Formula & Symmetry & System & Method & Remark & Result & experiment \\
\hline
MgCdZnO₃ (100) surface & P2₁/m, #11 & 16.4 Å thick film & DFT (PBEsol) & - & electron work function 5.05 eV & - \\
BAlAs2 & P3m1 & Si substituting for Al, 1 in 9 & DFT-LDA & - & calculated highest occupied to lowest unoccupied eigenvalue gap 0.000 eV & - \\
ZrNi & - & (001)-oriented film, approximately 8 Å thick, with Pt on the outermost Ni sites & DFT (PBE) & - & electron work function 4.19 eV & - \\
ordered In₀.₅Ga₀.₅Se & Cm, #8 & isolated sheet, layer count 2 & PBE+D3(BJ) & doubtful & hole effective mass (harmonic mean over directions) 2.902 mₑ & - \\
half-Heusler TaFeSb (110) surface & - & 18.9 Å thick film & DFT (PBE) & doubtful & E_surf 2.04 J/m² & - \\
WMoSeSTe2 & P3m1 & neutral S vacancy (next to 3 Mo), 36-atom cell, from the pure elements & DFT (PBE) & doubtful: it includes the strain energy of another functional's geometry & formation energy E_f 3.08 eV & - \\
Janus PtSSe & P3m1 & sheet, 2 layers & PBE+D3(BJ) & doubtful & E_vac − E_VBM 4.59 eV & - \\
c-silicon & - & substitutional carbon impurity, substituted fraction x = 1/54 & DFT-LDA & doubtful: it includes the strain energy of another functional's geometry & substitution energy E_sub 1.58 eV & - \\
InGa₄As₄Sb & R3m, #160 & - & DFT (PBEsol) & without LO-TO splitting & ω_max(Γ) 256 1/cm & - \\
trigonal tellurium (101̄1) surface & - & 17.9 Å thick film & revTPSS & - & calculated electronic band gap 0.00 eV & bulk Te (P3121): band gap = 0.34 eV (300 K) \\
manganese aluminum germanide & - & (001)-oriented film, approximately 12 Å thick, with In on the outermost Al sites & DFT (PBEsol) & - & magnetic moment per atom 0.53 μB per atom & - \\
zinc silicate phase II & - & antimony at the zinc position, substituted fraction x = 1/8 & r2SCAN+D3(BJ) & - & net μ_spin per cell 1 μB; largest atomic spin magnetic moment 0.279 μB & - \\